Computed values

ordered Hf₀.₂₅Ti₀.₇₅N (space group C2/m), under biaxial strain of -1.2% in the (100) plane | SevenNet-0 (machine-learned potential) | volume per atom: 10 Å^3/atom
InGaMgO4 (space group R3m) | GGA-PBEsol | lattice parameter a: 3.345 Å | lattice parameter c: 25.30 Å | ρ: 5.542 g/cm³ | average nearest-neighbor distance: 1.988 Å
BaIn₄Si₃ (space group P4/mmm) | PET-MAD-S 1.6 (machine-learned potential) (remark: doubtful: it relaxed to a cell whose proportions differ from the given one's by over 8%) | wavenumber of the lowest-lying optical phonon at the Brillouin zone centre (negative if imaginary): -45.80 cm^-1
ordered Hf₀.₅Zr₀.₅Se₂ (space group P4̄m2) | HSE06@PBE | calculated lowest direct band-gap energy E_dir: 1.252 eV
AgTl (space group P4/mmm), keeping the AgCd lattice | GGA-PBE | near-Fermi-level density of states (DOS, window half-width ≈ 0.2 eV): 0.315 states/eV per atom
Pb2MgBr6 (space group P-3m1) | WC | electron effective mass: 0.50 m_0
MnTe2 (space group Pa-3) | r²SCAN | calculated E_gap: 0.0 eV
ScGaAl₂N₄ (space group Pm), uniaxial strain ε = +0.75% along [010] | GGA-PBEsol | first-shell Sc bond distance (max.): 2.127 Å | mean transverse strain ε_trans: -0.220 %
NaLiFe2F6 (space group Amm2), -2% uniaxial strain along [001] | LDA | calculated E_gap: 0.0 eV
MnSnS₂ (space group C2/m) | GGA-PBE | lattice parameter a: 6.668 Å | lattice parameter b: 3.843 Å | lattice parameter c: 6.889 Å | ρ: 4.733 g/cm³ | average nearest-neighbor distance: 2.683 Å | β angle of the conventional unit cell: 109.1 degrees
SrAl₂B₂Se₇ (space group R32) | rSCAN | formation energy from the elements: -0.8 eV atom⁻¹
C15 ZrMo2 (space group Fd-3m), -0.8% uniaxial strain along [110] | r²SCAN | near-Fermi-level density of states (DOS, window half-width ≈ 0.2 eV): 0.511 states/eV per atom | strain energy: 0.698 meV per atom | applied uniaxial stress (σ > 0 for tension): -1.439 GPa